{"compound": "CPb3", "space_group": "P-4m2", "system": "under biaxial strain of +3% in the (001) plane, other dimensions fixed", "method": "GGA-PBEsol", "electronic density of states near the Fermi level (within about 0.2 eV) [states/eV per atom]": 0.566, "⟨vF⟩ [10⁵ m/s]": 6.181, "mean biaxial stress (tension positive) [GPa]": 2.454}